Task: estimate the r²SCAN-D4//ωB97X-D3(BJ) result for the gas-phase dissociative ionization e⁻ + AlCl2(hmds) → AlCl(hmds) + Cl⁺ + 2 e⁻ (hmds: bis(trimethylsilyl)amido) (remark: not checked against measurements).
Answer: thermodynamic threshold energy at 0 K 18.09 eV

Task: estimate the HSE06 on r²SCAN+rVV10 geometries result for polar orthorhombic (Pca21) Hf$_{0.5}$Zr$_{0.5}$O$_{2}$ with Se on 1.56% of the anion sites (stress-free, one Hf$_{16}$Zr$_{16}$O$_{63}$Se SQS, most favourable unconstrained ferroelectric reversal path identified in a cell of 32 f.u.) (remark: not checked against measurements).
Answer: activation barrier for ferroelectric switching 49.9 meV per formula unit

Q: What does r²SCAN+rVV10//rev-vdW-DF2 give for further O atom added to Ir(211) with an existing O coverage of 5.5 atoms nm⁻² (supercell area of 1.82 nm²) (remark: the same calculation in rev-vdW-DF2 missed its lab check on clean surfaces; the search may have missed a lower arrangement of the layer; the clean surface's cell may differ in width)?
A: The adsorption energy penalty vs. the clean surface (positive = weaker binding) is 1.10 eV.

Task: estimate the HSE06 on r²SCAN geometries result for a Zn atom (bonded to 4 O; 3.05 Å from the defect) at an O vacancy holding two H (charge +2; as one H on metal and a hydroxyl; the missing O was bonded to 1 Ga and 3 Zn; nearest metals Ga at 1.7 Å, Zn at 2.1 Å, Zn at 2.1 Å, Zn at 2.3 Å and Zn at 3.4 Å) in amorphous Ga-Zn oxide (Ga:Zn = 1:5) (remark: such values missed their lab check; a learned potential made the glass).
Answer: C_Q (e²qQ/h) of ⁶⁷Zn 25.3 MHz

Task: estimate the ωB97M-V/SMD//B3LYP-D4 with no outer waters result for the aqueous conversion of [Mn(C2H4NO2)(OH)(H2O)3] (distorted octahedral, sextet, ligand bound by 1 amine N and 1 carboxyl O) to [Mn(C2H4NO2)(OH)(H2O)2] (trigonal bipyramidal, sextet, ligand bound by 1 amine N and 1 carboxyl O) (balanced by liquid water; ligand, in any protonation state: glycinate) (remark: not checked against measurements).
Answer: ΔG° at 25 °C -2.0 kJ/mol

Q: What does RPBE at r²SCAN's lattice give for a complex of a sodium atom occupying a zinc lattice site and a silicon atom occupying a zinc lattice site in ZnO (charge +1, C1 symmetry, local vibrational mode: the 2nd highest of 4) (remark: its lab check passed, but had no case like this)?
A: The harmonic wavenumber is 821 cm⁻¹.

Task: estimate the DFT (r2SCAN) result for a complex of a carbon atom occupying an oxygen lattice site and a scandium atom occupying a hafnium lattice site in monoclinic HfO$_{2}$ (space group P2$_{1}$/c, #14) (charge 0, at a 3-fold site of O, C1 symmetry, atom: the defect's C, with 1 O, 2 Hf and 1 Sc as neighbours).
Answer: on-site IFC along the stiffest principal axis (rest of the lattice fixed) 33.4 eV/Å², second-largest eigenvalue of the single-atom Hessian (all other atoms frozen) 9.30 eV/Å² and on-site force constant along the softest direction (all other atoms fixed) 8.15 eV/Å²

Q: What does HSE06-D3(BJ)//r²SCAN+rVV10 with a CCSD(T) cluster correction give for the reaction O-GeH3* + NH3 → O-GeH2(NH2)* + H2 (co-reactant's ligand exchange; following O-H* + Ge2H6 → O-GeH3* + GeH4; the grafted Ge is bonded to one O of the surface; GeH3 = germyl) on hydroxylated α-cristobalite SiO$_{2}$(101) (single silanols, 4.9 OH/nm²) (cell area 1.63 nm²) (remark: not checked against measurements)?
A: The pre-reaction adsorption energy (negative = energetically favorable) is -0.63 eV, the reaction energy after byproduct desorption, relative to the separated reactants is -0.32 eV, the pre-desorption reaction energy E$_{rxn}$ (vs. separated reactants) is -0.39 eV and the ΔE for desorption of the volatile product is 0.07 eV.

Task: estimate the r²SCAN on HSE06 geometries result for a complex of a vacant aluminum site and an interstitial hydrogen atom in theta-Al$_{2}$O$_{3}$ (space group C2/m, #12) (charge -1, spin 1/2, on the Al site with 4 O at a mean 1.77 Å, about Cs symmetry, nucleus: Al with 4 O at 1.75 to 1.80 Å, 4.32 Å from the atom with the most spin, mean of 2 alike).
Answer: e²qQ/h of ²⁷Al 5.34 MHz and N↑ − N↓ in the atom's Voronoi cell 0.001 electrons

Task: estimate the HSE06 ΔSCF on r²SCAN+rVV10 geometries result for a C atom (in C2H5Zn; bonded to 3 H and C) of the adsorbed product of the step O-H* + ZnEt2 → O-ZnEt* + C2H6 on hydroxylated bixbyite Y$_{2}$O$_{3}$(111) surface with 3.1 bridging OH groups per nm² (adsorption density 0.52 nm⁻²) (remark: not checked against measurements; the product may have lower forms).
Answer: C 1s XPS binding-energy shift relative to C bonded to 3 H and C in gaseous diethylzinc (DEZ) -1.42 eV

Q: What does RPBE give for a single Co adatom on Ta(110) under 1.5% of biaxial tension (remark: not checked against measurements; functionals disagree on its spin)?
A: The adatom migration barrier for hopping in the most favourable direction is 0.531 eV.

Task: estimate the DD-r²SCAN result for a complex of a carbon substitutional and a platinum substitutional in Si (lowest-energy configuration for each charge state).
Answer: lowest principal elastic dipole moment at charge 0 (positive sign: defect expands the lattice) -23.3 eV, middle principal value of the elastic dipole tensor P$_{ij}$ at q = 0 (positive = expands the crystal) -23.3 eV and largest eigenvalue of the defect force-dipole tensor at charge 0 (positive when the defect expands the lattice) -4.7 eV

Task: estimate the PBEsol at r²SCAN's lattice result for a complex of a boron substitutional and a magnesium substitutional in cubic diamond (C) (charge +1, C3v symmetry, local vibrational mode: the only one, 2-fold degenerate).
Answer: harmonic wavenumber 1359 cm⁻¹

Task: estimate the DFT (PBEsol) result for O replacing N at the (10-11) twin boundary in TaN with the WC structure (0.90 nm² per solute atom) (remark: not checked against measurements).
Answer: energy change on moving the solute from a substitutional site in bulk TaN to the most stable segregation site -0.65 eV

Task: estimate the ωB97X-D3(BJ) result for gaseous SiH2(OCH3)2.
Answer: molecular dipole moment 1.22 D

Q: What does r²SCAN-D4/SMD//B3LYP-D4 give for the reaction of the silicon oxynitride model cluster Si(NH$_{2}$)$_{2}$(OH)-OSiH$_{3}$ with H$_{3}$PO$_{4}$ and H$_{3}$O⁺ in water to break the Si–O bond (3 extra explicit H2O, [preassociated etchant] = 1 M, associative alternative to the lowest-energy path found) (remark: this method missed its lab check; rough, as a constrained structure stands in for a saddle)?
A: The Gibbs free energy barrier at 25 °C (largest rise from the reactants or any preceding minimum) is 47.2 kJ/mol.

Task: estimate the HISS result for a vacant oxygen site in α-SnO (space group P4/nmm, #129) (N↑ − N↓ equivalent to 0 μB at q = +2 and 1 μB at q = +1) (remark: one charge is never the lowest (negative U); from an extrapolated curve; such values missed their lab check).
Answer: relaxation energy in charge state +1, from the equilibrium geometry of charge state +2 0.73 eV and Huang–Rhys factor S for relaxation in charge state +1 from the geometry of charge state +2 38

Q: What does a mean-field microkinetic model on optB88-vdW//rev-vdW-DF2 (worse than guessing on published processes) give for thermal ALD of RuAl on Al/Ru-terminated RuAl(110) from RuCl4, then Al(CH3CH(CH2)CH3)3 (doses: 10 Pa for 2 s then 100 Pa for 10 s, with 5 s purges) (remark: this model missed its lab check; growth from the precursor alone may be false; no growth of RuAl; that may be false, as this functional puts deposition too far uphill; a gap in growth may be false, as a full layer can jam in the model)?
A: The net Al loading per cycle at T = 100 °C is 0.00 atoms/nm² and the net Ru loading per cycle at T = 100 °C is 0.00 atoms/nm².

Q: What does rev-vdW-DF2 give for one substitutional bromine atom on the titanium sublattice 4.6 Å beneath the Si/Ti-terminated (131) facet of TiSi$_{2}$ in the C54 structure (cell edges a₀ < b₀ < c₀, Br sits off the site in the optimized structure) (remark: a host atom moved far off its site; metastable, as a structure with a displaced host atom lies lower)?
A: The perpendicular height of bromine measured from the outermost atoms of the clean surface is -3.80 Å, the off-site displacement of Br is 1.04 Å, the nearest-neighbor Br–Si distance is 2.52 Å, the nearest-neighbor Br–Ti distance is 2.62 Å, the net charge on bromine (Bader partitioning) is -0.65 e and the maximum displacement of the host atoms is 1.28 Å.

Q: What does HSE06-D3(BJ)//r²SCAN+rVV10 give for the etch step (*Cl)(*SbH)GaCl2 → the surface without it + GaCl3(g) (GaCl3 leaving; once the site has reacted with 3 HCl) on bare GaSb(110) (1.58 nm² cell) (remark: not checked against measurements; no saddle was found)?
A: The activation energy is 1.66 eV.

Task: estimate the LAK with a full core hole on r²SCAN geometries result for an O atom (neighbours Ga at 1.89 Å (which has 5 O), Ga at 1.90 Å (4 O), Zn at 1.95 Å (4 O), Zn at 2.32 Å (5 O)) in amorphous indium gallium zinc oxide with an atomic ratio of In:Ga:Zn = 1:3:2 (sample 6, generated by quenching, no defect introduced, smeared by 1 eV, energy axis anchored to the peak position measured for ZnO) (remark: such values missed their lab check; a learned potential made the glass).
Answer: oxygen K-edge photoabsorption onset (defined by σ reaching 0.25 Mb) 532.84 eV, center of gravity of the O K-edge absorption from 528 to 548 eV 538.57 eV and oxygen K-shell absorption peak energy E$_{p}$ (only peak) 535.4 eV

Q: What does harmonic transition-state theory on r²SCAN+rVV10//rev-vdW-DF2 give for the surface reaction HCOOH_ads → CHOH_ads + O_ads on single-crystal Rh(100) (remark: the same calculation in rev-vdW-DF2 missed its lab check on barriers)?
A: The log10(k$_{f}$/s⁻¹) at 200 °C is 3.4, the log10(k$_{f}$/s⁻¹) at 300 °C is 4.9, the log10(k$_{f}$/s⁻¹) at 400 °C is 5.9, the log₁₀(k_−1/s⁻¹), reverse step, per site with θ = 1 for each reacting adsorbate, T = 300 °C is 3.7 and the log10 of the reactive sticking coefficient at 300 °C is -2.9.

Task: estimate the transition-state theory on r²SCAN+rVV10 result for the reaction Si-C + CH3OH → Si-OCH3 + H-C of one molecule with one Si-C bond in amorphous SiBCN with 8% H (modelled as Si28B24N54C8H10) (at one 1.93 Å bond picked for a low transition state, with the attacked Si bonded to 3 N and 1 C, and the leaving C to 2 B and 2 Si at angles of 95°, 112° and 129° to the bond) (remark: not checked against measurements; the glass is a bond-switching model; this glass's gap and easiest reactions may be those of defects; no tunnelling or back reaction).
Answer: log10 of the rate constant in s⁻¹ from the pre-reaction complex at 400 °C 4.6, log10 of the number of reactions per bond per second at 400 °C when equilibrated with the gas at 1 bar -3.5, log10 of the rate constant in s⁻¹ from the pre-reaction complex at 900 °C 8.4 and log10 of the number of reactions per bond per second at 900 °C when equilibrated with the gas at 1 bar -0.5

Task: estimate the DFT (r2SCAN) result for an arsenic atom occupying a zinc lattice site in Zn$_{4}$SeS$_{3}$ (space group P-43m, #215) (ordered alloy).
Answer: nearest-neighbor As-S distance (charge state -1) 2.51 Å and As off-site displacement, q = -1 0.80 Å

Q: What does LAK on r²SCAN geometries give for InAlP$_{2}$ (space group P-4m2) in which Ge replaces 3.12% of the In atoms (3.4×10²⁰ cm⁻³) (non-SOC calculation, ordered alloy host at its undoped r2SCAN lattice constants, periodic neutral impurity array) (remark: not checked against measurements)?
A: The computed VBM-referenced mean energy of the in-gap impurity band (IB) for majority spin is 1.82 eV, the computed in-gap impurity band minimum above the VBM (majority spin) is 1.58 eV, the computed in-gap IB maximum, E$_{max}$ − E$_{v}$ (majority spin) is 1.92 eV, the occupancy of the majority-spin in-gap impurity band is 98 %, the in-gap IB weight on Ge (majority spin, ↑) is 28 % and the fraction of the majority-spin in-gap impurity band localized on the nearest neighbors of Ge is 44 %.

Task: estimate the r²SCAN+rVV10 result for the fluorinated rutile GeO$_{2}$(110) surface (5.6 terminal and 5.6 bridging F per nm²) after adsorption of 7.5 HF per nm² (1.07 nm² supercell) (remark: a rebuilt layer, which a real surface needn't reach; sensitive to the slab's thickness).
Answer: average Bader charge on added H atoms coordinated to 1 O 0.67 e and ⟨d(H–O)⟩ for added H bonded to 1 O 0.984 Å

Task: estimate the DFT (PBEsol) result for W on Ru(0001)-supported pseudomorphic bilayer Cu (one adatom) (remark: not checked against measurements; the adatom is metastable, as it's lower once it enters or rearranges the surface; it's partly embedded in the top layer; functionals disagree on its spin; the added element's arrangement is assumed).
Answer: adatom migration barrier for hopping in the most favourable direction 0.551 eV and energy barrier for the exchange mechanism with a surface atom 0.138 eV

Task: estimate the r²SCAN on r²SCAN+rVV10 geometries result for γ-InSe:Ge (R3m) with 6.25% of In replaced by Ge (1.1 × 10^21 cm^-3) (3D bulk layered phase, charge-neutral ordered dopants, site bonded to 3 Se and 1 In, upper half of its layer along z, undoped r2SCAN+rVV10 cell, 3m dopant site, no spin-orbit) (remark: not checked against measurements; another form is close in energy, and other methods may prefer it; its carriers are neither clearly free nor bound; the conduction band edge is ill-defined).
Answer: shift of the lowest split CBM level upon doping -0.632 eV, spectral weight of the lowest level of the split conduction band edge 38 %, E(2nd-lowest split CBM level, doped) − E$_{CBM}$(undoped) 0.202 eV and unfolded spectral weight of the second-lowest component of the split conduction band minimum 59 %

Q: What does DFT (r2SCAN) give for an ordered substitutional alloy with In occupying 1/6 of the Ga sites in GaN (space group P6$_{3}$mc, #186) (WZ structure, P31m Ga$_{5}$InN$_{6}$ cell, charge state q = 0) (remark: good to about 1 Å³)?
A: The ΔV per In atom vs. the undoped host is 7.4 Å^3.

Q: What does DFT (r2SCAN) give for an O atom (bonded to 1 Ga and 3 Zn; 3.26 Å from the defect) at interstitial H (charge -1; as a hydroxyl; nearest metals Ga at 2.6 Å, In at 2.7 Å, In at 2.7 Å, Zn at 2.8 Å and Zn at 2.8 Å) in amorphous indium gallium zinc oxide with an atomic ratio of In:Ga:Zn = 3:1:2 (remark: such values missed their lab check; a learned potential made the glass; metals trap two of the electrons, and in HSE06 such forms are almost never as stable as charge +1; includes a lasting rearrangement of the glass)?
A: The ¹⁷O QCC (C_Q) is -3.33 MHz and the electric field gradient asymmetry parameter is 0.64.

Q: What does G0W0@ωB97X-D3(BJ)//ωB97X-D3(BJ) give for gaseous CoCp(vtms) (name: (cyclopentadienyl)(vinyltrimethylsilane)cobalt) (remark: not checked against measurements)?
A: The vertical ionization energy from occupied level 7 (counted from the HOMO, degenerate levels as one) is 8.8 eV, the vertical ionization energy from occupied level 8 (counted from the HOMO, degenerate levels as one) is 9.3 eV, the vertical ionization energy from occupied level 9 (counted from the HOMO, degenerate levels as one) is 9.7 eV, the vertical ionization energy from occupied level 10 (counted from the HOMO, degenerate levels as one) is 9.8 eV, the vertical ionization energy from occupied level 11 (counted from the HOMO, degenerate levels as one) is 10.2 eV and the vertical ionization energy from occupied level 12 (counted from the HOMO, degenerate levels as one) is 10.3 eV.

Q: What does r²SCAN ΔSCF give for the nearest metal to an H on metal at an O vacancy holding two H (charge +2) in amorphous indium gallium zinc oxide with an atomic ratio of In:Ga:Zn = 3:2:1 (remark: not checked against measurements; a learned potential made the glass)?
A: The 1σ width of the Ga 2p core-level shift (CLS) distribution for the 4 sites where that species is Ga is 0.10 eV.